According to r2SCAN, Nb6PdGa (Pm-3) has a mass density of 8.82 g/cm³, an E_compound − E_competing phases of 43 meV atom⁻¹, an energy of cohesion of 5.89 eV per atom and a total density of states (TDOS) at EF of 1.20 per eV per atom.

According to r2SCANh, As8 Ba8 Cu1 F8 Zn7 (I-4m2, #119) has a mass density of 5.78 g/cm³ and an E_compound − E_competing phases of 11 meV atom⁻¹.

In the lab, MgTe (phase not stated) shows a cohesive energy of 2.86 eV per atom (heats of formation). In the lab, MgTe (wurtzite, P63mc) shows a density of 3.85 g/cm³. According to r2SCAN, MgTe (F-43m) has a mass density of 3.73 g/cm³ and an energy of cohesion of 3.05 eV per atom.

According to r2SCAN, Co8 Fe1 (I4/mmm, #139) has a mass density of 8.88 g/cm³, an E_compound − E_competing phases of 44 meV atom⁻¹, an energy of cohesion of 4.73 eV per atom and a total density of states (TDOS) at EF of 0.72 per eV per atom.

According to r2SCAN, Hf4C3 (C2/c) has a mass density of 12.47 g/cm³, an E_compound − E_competing phases of -5 meV atom⁻¹, an energy of cohesion of 7.94 eV per atom and a total density of states (TDOS) at EF of 0.25 per eV per atom.

At the r2SCAN level, Al1 C1 Y1 (Cmcm, #63) shows a mass density of 3.95 g/cm³, an E_compound − E_competing phases of 187 meV atom⁻¹, an energy of cohesion of 5.44 eV per atom and a total density of states (TDOS) at EF of 0.19 per eV per atom.

At the r2SCAN+rVV10 level, AgCuInGaTe4 (I-4) shows a mass density of 5.99 g/cm³, an E_compound − E_competing phases of 5 meV atom⁻¹ and an energy of cohesion of 3.17 eV per atom.

At the HSE06 level, Cd3 Ga1 O4 (Pmn2_1, #31) shows a mass density of 6.44 g/cm³ and an E_compound − E_competing phases of 37 meV atom⁻¹.

According to r2SCAN, B1 Ga1 Mg1 O4 (Pnma, #62) has a mass density of 4.27 g/cm³, an E_compound − E_competing phases of -4 meV atom⁻¹ and an energy of cohesion of 5.71 eV per atom.

At the r2SCAN level, La2NBr (P63/mmc) shows a mass density of 6.60 g/cm³, an E_compound − E_competing phases of -20 meV atom⁻¹, an energy of cohesion of 5.18 eV per atom and a total density of states (TDOS) at EF of 0.22 per eV per atom.

According to r2SCAN+rVV10, Be1 Hf1 Te1 (P6_3/mmc, #194) has a mass density of 8.34 g/cm³, an E_compound − E_competing phases of 170 meV atom⁻¹, an energy of cohesion of 4.85 eV per atom and a total density of states (TDOS) at EF of 0.35 per eV per atom.

Experimentally, Pb2TeO5 (C2/c) has a density of 8.806 g/cm³ (ottoite, calculated from X-ray cell). At the r2SCAN+rVV10 level, Pb2TeO5 (C2/c) shows a mass density of 8.87 g/cm³, an E_compound − E_competing phases of -33 meV atom⁻¹ and an energy of cohesion of 4.17 eV per atom.

At the r2SCAN+rVV10 level, ordered Mg0.75Zn0.25S (P-43m, #215) shows a mass density of 2.56 g/cm³, an E_compound − E_competing phases of 54 meV atom⁻¹ and an energy of cohesion of 3.89 eV per atom.

At the r2SCAN level, Lu1 Na1 O2 (R-3m, #166) shows a mass density of 7.31 g/cm³, an E_compound − E_competing phases of -141 meV atom⁻¹ and an energy of cohesion of 5.83 eV per atom.

In experiments on BiFeO3 (R3c), the density is 8.38 g/cm³ (bulk). According to r2SCAN, α-bismuth ferrite has a mass density of 8.34 g/cm³, an E_compound − E_competing phases of 8 meV atom⁻¹ and an energy of cohesion of 4.57 eV per atom.

According to r2SCAN, Sc6Sn2O (Fm-3m) has a mass density of 4.84 g/cm³, an E_compound − E_competing phases of 47 meV atom⁻¹, an energy of cohesion of 4.84 eV per atom and a total density of states (TDOS) at EF of 0.53 per eV per atom.

At the r2SCAN level, Ga3 Zr2 (Fdd2, #43) shows a mass density of 7.25 g/cm³, an E_compound − E_competing phases of -3 meV atom⁻¹, an energy of cohesion of 4.67 eV per atom and a total density of states (TDOS) at EF of 0.46 per eV per atom.

According to r2SCAN+rVV10, Li1 Te6 Ti3 (P-3m1, #164) has a mass density of 5.89 g/cm³, an E_compound − E_competing phases of 11 meV atom⁻¹, an energy of cohesion of 4.02 eV per atom and a total density of states (TDOS) at EF of 0.51 per eV per atom.

Measurements on CaTiO3 (Pnma) find a density of 4.1 g/cm³ (293 K). According to r2SCAN, tetragonal calcium titanate perovskite has a mass density of 4.04 g/cm³, an E_compound − E_competing phases of 19 meV atom⁻¹ and an energy of cohesion of 6.48 eV per atom.

At the r2SCAN+rVV10 level, Ge1 Sc2 Te4 (C2/m, #12) shows a mass density of 5.40 g/cm³, an E_compound − E_competing phases of 52 meV atom⁻¹ and an energy of cohesion of 4.19 eV per atom.

According to r2SCAN, C3 N6 Pr2 (C2/m, #12) has a mass density of 4.18 g/cm³ and an E_compound − E_competing phases of -318 meV atom⁻¹.

In experiments on CuGaTe2 (I-42d), the density is 5.99 g/cm³ (chalcopyrite) and the cohesive energy is 3.239 eV per atom (heat of atomization). At the r2SCAN level, chalcopyrite CuGaTe2 (I-42d) shows a mass density of 5.90 g/cm³, an E_compound − E_competing phases of -36 meV atom⁻¹ and an energy of cohesion of 3.16 eV per atom.

At the r2SCAN level, K2Ir3O8 (C2/m) shows a mass density of 6.61 g/cm³, an E_compound − E_competing phases of 36 meV atom⁻¹ and an energy of cohesion of 4.65 eV per atom.

According to HSEsol, Ge26 Rb1 Te27 (Fm-3m, #225) (nonmagnetic calculation) has a mass density of 6.35 g/cm³.

According to r2SCAN, As1 Ni1 O3 (P1, #1) has a mass density of 5.09 g/cm³, an E_compound − E_competing phases of 54 meV atom⁻¹ and an energy of cohesion of 4.46 eV per atom.

At the r2SCAN+rVV10 level, MnRh2Te4 (C2/m) shows a mass density of 7.60 g/cm³, an E_compound − E_competing phases of 104 meV atom⁻¹, an energy of cohesion of 3.97 eV per atom and a total density of states (TDOS) at EF of 0.42 per eV per atom.

At the r2SCAN level, 2H-YCuO2 (P6_3/mmc, #194) shows a mass density of 5.00 g/cm³, an E_compound − E_competing phases of 20 meV atom⁻¹ and an energy of cohesion of 6.02 eV per atom.

According to r2SCAN+rVV10, Al1 B1 Cd1 O4 (I-4, #82) has a mass density of 4.53 g/cm³, an E_compound − E_competing phases of 29 meV atom⁻¹ and an energy of cohesion of 5.75 eV per atom.

At the r2SCAN level, TaMnPt2 (I4/mmm) shows a mass density of 17.06 g/cm³, an E_compound − E_competing phases of 37 meV atom⁻¹, an energy of cohesion of 6.32 eV per atom and a total density of states (TDOS) at EF of 0.31 per eV per atom.

At the r2SCAN level, Co3Ni (P63/mmc) shows a mass density of 9.22 g/cm³, an E_compound − E_competing phases of -9 meV atom⁻¹, an energy of cohesion of 4.73 eV per atom and a total density of states (TDOS) at EF of 0.50 per eV per atom.

At the r2SCAN level, Al5 Mn24 (I-43m, #217) shows a mass density of 6.15 g/cm³, an E_compound − E_competing phases of 74 meV atom⁻¹, an energy of cohesion of 3.35 eV per atom and a total density of states (TDOS) at EF of 0.56 per eV per atom.

According to r2SCAN, Ba1 Ca1 Sn1 (Pnma, #62) has a mass density of 4.30 g/cm³, an E_compound − E_competing phases of -58 meV atom⁻¹ and an energy of cohesion of 3.29 eV per atom.